DFT results

* Ti15S28 (P321): r2SCAN+rVV10 E_f -1.5 eV/atom